Computed values

Formula  Space group  Functional  Remark  Theoretical bandgap [eV]
AlGeP  P3m1, trigonal  DFT-HSE06  -  1.29
Y2Ni3Ga6  P-62m  DFT-r2SCAN  -  0.00
K2CuBr4  P4/mmm, tetragonal  DFT-HSE06  -  2.18
LiAcOTe  P4/nmm, tetragonal  DFT-HSE06  -  3.11
Mg6ZnAl2  P-62m, hexagonal  DFT-r2SCAN  -  0.00
K2LaNpTe4  P2/m, monoclinic  DFT-HSE06  -  1.58
AuSnTe  P213, cubic  DFT-HSE06  -  0.00
C14H34N12O12S4  P-1, triclinic  DFT-HSE06  -  5.13
Sr2PdPtN2  Pmmm, orthorhombic  DFT-HSE06  -  0.00
NbBS  R-3m  DFT-HSE06  -  0.00
C9H14Br4  P-1, triclinic  DFT-HSE06  -  4.80
C3H6N6O5  P21/c, monoclinic  r2SCAN+rVV10  -  2.26
Rb3AlCl6  P21/c, monoclinic  DFT-HSE06  -  6.21
GaP2O6F  C2/c  DFT-HSE06  -  6.90
SrLaCuGaO5  Cm, monoclinic  DFT-HSE06  -  3.02
C8H11Cl2O2PPd  P-1, triclinic  DFT-HSE06  -  3.84
TlCuCr4Se8  F-43m, cubic  DFT-HSE06  -  0.00
Zr2Co3Sn  P63/mmc  DFT-r2SCAN  -  0.00
MgTiRhIr  F-43m, cubic  DFT-r2SCAN  -  0.00
La2SiO4(CO3)  P-1, triclinic  DFT-HSE06  -  6.31
C20H31N8O11V3Zn2  P1, triclinic  r2SCAN+rVV10  -  2.59
TeSeBr  Cmcm, orthorhombic  DFT-HSE06  -  0.00
Ba2Rh2In  C2/c  DFT-r2SCAN  -  0.00
Cs3SrCr2Cl9  C2, monoclinic  DFT-HSE06  -  2.47
TlNCl  Immm, orthorhombic  DFT-HSE06  -  4.05
Ni5Pt2Zn2  P-1, triclinic  DFT-r2SCAN  -  0.00
K2AgMgBr5  Cmc21, orthorhombic  r2SCAN+rVV10  -  3.37
KPa2S3  P63/mmc, hexagonal  DFT-HSE06  -  0.00
ordered Ba0.75Ca0.25I2  Cm, monoclinic  r2SCAN+rVV10  -  4.09
NaCr5S8  Cm, monoclinic  DFT-HSE06  -  1.93
AgBi(CO3)2  C2/c  DFT-HSE06  -  4.47
Na3PrCl6  R3, rhombohedral  DFT-HSE06  4f levels left out  6.41